According to r²SCAN, a (11-20)-oriented surface of NiAs-type CrSb (P63/mmc, #194) (slab thickness = 4.0 Å) (remark: doubtful: it includes the strain energy of another functional's geometry) has a specific surface energy of 0.72 J m-2.
At the PBE level, a (010)-oriented surface of indium gallium arsenide (InGaAs2) (Cm, #8) (slab thickness = 6.2 Å) (remark: doubtful: it includes the strain energy of another functional's geometry) shows a specific surface energy of 0.52 J m-2.
According to EAM (force field), a (10-10)-oriented surface of hcp Pd (P63/mmc, #194) (slab thickness = 9.6 Å) has a specific surface energy of 1.60 J m-2. In experiments on Pd (fcc, Fm-3m), the mean surface energy is 2.1 J/m².
According to PBE, a (100)-oriented surface of LaNi2B2C (I4/mmm, #139) (slab thickness = 7.6 Å) has a specific surface energy of 1.65 J m-2.
At the PBEsol level, a (11-20)-oriented surface of intermetallic RhCo (R-3m, #166) (slab thickness = 6.5 Å) shows a specific surface energy of 2.64 J m-2.
At the LDA level, a (001)-oriented surface of intermetallic NiAl2 (Immm, #71) (slab thickness = 4.0 Å) shows a specific surface energy of 1.78 J m-2.
At the PBE level, a (100)-oriented surface of iridium oxide (IrO2) (P42/mnm, #136) (slab thickness = 6.7 Å) (remark: doubtful: it includes the strain energy of another functional's geometry) shows a specific surface energy of 1.88 J m-2.
According to optB88-vdW, a (001)-oriented surface of rocksalt ZrN (slab thickness = 18.2 Å) (remark: doubtful: it includes the strain energy of another functional's geometry) has a specific surface energy of 1.63 J m-2.